Crystal & Space group & Case & Method & Remark & Result \\
\hline
Zn2HfO4 & Pbam & (010) surface, 4.8 Å film & GGA-PBEsol & - & electron affinity χ 3.10 eV \\
strontium nickel oxide SrNiO3 & R-3m, rhombohedral & - & GGA-PBEsol & - & theoretical energy gap 0.00 eV \\
rubidium erbium oxide RbErO2 & R-3m, rhombohedral & (11-20) facet, 3.4 Å thick & GGA-PBEsol & - & highest spin moment of any atom 2.817 μB \\
yttrium scandium nitride YSc2N3 & Cmcm, orthorhombic & - & r²SCAN & - & formation enthalpy -1.98 eV per atom \\
intermetallic Ca3Mg2Au3 & P-31m, trigonal & neutral Ca-on-Au antisite defect, supercell size: 48 atoms, reference: pure elements & r2SCAN+D3(BJ) & doubtful: it includes the strain energy of another functional's geometry & formation energy 2.53 eV \\
SrAl & R-3m & (11-20) surface, 8.9 Å film & HSE03 & doubtful: it includes the strain energy of another functional's geometry & surface formation energy 0.71 J/m² \\
Pd4Ca2PAs3 & P-4m2, tetragonal & neutral Ca interstitial, simulation box of 40 atoms & HSE & - & density of states N(E) averaged over approximately EF ± 0.4 eV 0.294 states/eV per atom \\
intermetallic Zr2TiCo3Cu6 & Fmmm, orthorhombic & - & PBEsol+DMFT & - & maximum dynamically screened moment of a d shell in the paramagnetic state 0.084 μB; largest instantaneous d-electron local moment 1.634 μB; m*/m_band 1.129 \\
NaBa2RuO6 & Fm-3m & - & GGA-PBEsol & - & incompressibility 93 GPa \\
intermetallic Sr4RhAg & C2/c, monoclinic & - & r²SCAN & - & unit-cell edge length a 9.975 Å; length of lattice vector b 14.60 Å; unit cell dimension c 7.003 Å; crystal density 4.386 g/cm³; mean distance to the closest neighbouring atom 3.149 Å; β (conventional cell) 123.5 ° \\
Si11C & P-4m2, tetragonal & neutral vacancy on the Si sublattice (site 4 of 6), simulation box of 48 atoms & HSE & - & density of states N(E) averaged over approximately EF ± 0.4 eV 0.086 states/eV per atom \\
intermetallic Zr6GaBi2 & P-62m, hexagonal & - & GGA-PBEsol & - & incompressibility 112 GPa \\
2H-CuScO2 & P63/mmc, hexagonal & vanadium incorporated on the Cu sublattice, with 5.56% vanadium & HSEsol & - & theoretical HOMO-LUMO energy gap ΔEHL 1.545 eV; total magnetization of the cell 2 μB; highest spin moment of any atom 1.492 μB \\
Hf2ZrTiN4 & P3m1 & (11-20) surface, 4.6 Å film & SOGGA & - & work function 3.62 eV \\
intermetallic RuRhZnSn & F-43m, cubic & - & r2SCAN+rVV10 & - & formation enthalpy -0.36 eV per atom \\
cubic perovskite CaRbH3 & - & - & LDA & - & Hill-averaged Poisson ratio 0.202; aggregate compressional wave velocity VP 4.816 km/s; polycrystalline shear wave velocity 2.943 km/s; Debye temperature from elastic constants 375.9 K \\